{"formula": "CdMg3Te4", "sg": "Pmm2", "xc": "MACE-MPA-0 (machine-learned potential)", "B0 [GPa]": 34}
{"formula": "trigonal Ti2N2Se", "sg": "P-3m1", "case": "cell parameters taken from Ti2N2S", "xc": "r2SCAN", "C33 [GPa]": 341.1, "C44 [GPa]": 122.3, "Poisson's ratio νH in the Hill approximation": 0.306, "polycrystalline longitudinal sound velocity [km/s]": 7.806, "polycrystalline shear wave velocity [km/s]": 4.125, "elastic Debye temperature θD [K]": 597.9}
{"formula": "RhCuAl2", "sg": "P4/mmm", "xc": "BEEF-vdW", "formation energy from the elements [eV atom⁻¹]": -0.6}
{"formula": "Cu2GeSSe2", "sg": "Cmc21", "case": "+3.38% shear strain between [100] and [010]", "xc": "r2SCAN0", "calculated minimum direct band gap [eV]": 1.957}
{"formula": "trigonal TlCdCrBr6", "sg": "P312", "case": "cell parameters taken from TlCdCrCl6", "xc": "sX-LDA", "largest local spin magnetic moment μ_spin [μ_B]": 3.399}
{"formula": "orthorhombic HgSnS", "sg": "Cmcm", "case": "pressurized to 1 GPa", "xc": "rev-vdW-DF2", "volume [Å³ per atom]": 26}
{"formula": "Pd3Au2Ga2", "sg": "C2/m", "xc": "HSE06", "volume [Å³ per atom]": 16}
{"formula": "tetragonal RhNi3Al4", "sg": "P4/mmm", "xc": "HSE06", "remark": "without LO-TO splitting", "highest phonon wavenumber at q = 0 (without LO–TO splitting) [cm⁻¹]": 400}